At the ωB97M-V with measured sublimation enthalpies level, the reaction 1/2 [RuF5]2(g) + 5/2 HCOOH(g) → Ru(s) + 5/2 CO2(g) + 5 HF(g) (remark: this method missed its lab check) shows a ΔH(298 K) of reaction of -5.02 eV.
At the ωB97M-V with measured sublimation enthalpies level, the reaction MoCl5(gas) + 5/2 HCOOH(gas) ⟶ Mo(solid) + 5/2 CO2(gas) + 5 HCl(gas) (remark: this method missed its lab check) shows a ΔH(298 K) of reaction of -1.31 eV.